isolated slab with 6 metal-atom layers built from bulk P21/c HfO₂ in the (010) orientation, each surface carrying 4 added H₂O per 26 Å² / r2SCAN+rVV10 (remark: not checked against measurements) / relative energy ΔE taking the bulk m-phase (P21/c) and isolated H₂O at 0 K as zero: -298.2 meV per cation
pseudomorphic Au on W(110), 3 monolayers / r2SCAN+rVV10 / vacuum level relative to the Fermi level: 5.27 eV / nearest-neighbour distance between first-layer atoms and substrate W atoms: 2.84 Å / atoms-in-molecules (AIM) charge per atom of the first layer: -0.27 e / abs(m_s) per atom in the topmost layer, Hirshfeld partitioning: 0.00 μB / d-band centre of the outermost atomic layer, referenced to the Fermi energy: -3.69 eV
amorphous mixed oxide of indium, gallium and zinc in the atomic proportions 3:1:1, O atom (bonded to 1 In, 1 Ga and 2 Zn at 1.84 to 2.15 Å), pristine, quenched model 2 / HSE06 on r2SCAN geometries (remark: such values missed their lab check; a learned potential made the glass; the sign means little, as η is near 1) / nuclear quadrupole coupling constant C_Q of ¹⁷O: -2.62 MHz
porous organosilicate glass (SiCOH) with a CH3:Si ratio of 2:3 (Si₂₇C₁₈O₄₅H₅₄ model), one HCl molecule, diffusion bottleneck in a single cell, its center 3.18 Å from the closest atom of the guest-free glass, closest contact d(H···H) = 2.12 Å / r2SCAN on r2SCAN+rVV10 geometries (remark: not checked against measurements; the glass is a bond-switching model; the top is approximate, as no saddle converged) / overall permeation barrier along the optimal minimum-energy path (MEP) through the glass, referenced to the isolated gas species: -0.09 eV / diffusion activation energy E_D (maximum along the most favourable pathway through the glass, measured from the most stable site): 0.17 eV